First-principles data

Compound & System & Method & Remark & Mixing energy relative to isostructural BN and AlN sheets [meV per atom] \\
\hline
Al$_{3}$BN$_{4}$ & 2D sheet & MS2 & doubtful: it includes the strain energy of another functional's geometry & 204.0 \\